Simulation summary

CsKNaLuF6 (I-4) by SevenNet-0+D3(BJ) (machine-learned potential) (remark: doubtful: the cell and its end members may not have kept one structure) → alloy formation enthalpy from the I4/m parent compounds K2NaLuF6 and Cs2NaLuF6 9.798 meV per atom